Calculated properties

H-covered Ru(0001) (θ = 1 ML, fcc sites), surface Ru atom (bonded to 4 H and 9 Ru; 0.1 Å above the adsorbate-free surface's top heavy atom) beside intact adsorbed NH, coverage 0.99 per nm² by r2SCAN on r2SCAN+rVV10 geometries (remark: at best metastable, as a reacted form is lower; a bond of the surface opens) => Bader charge on Ru in the ground state 0.19 e, final-state Bader charge of Ru, including the core-hole charge -0.16 e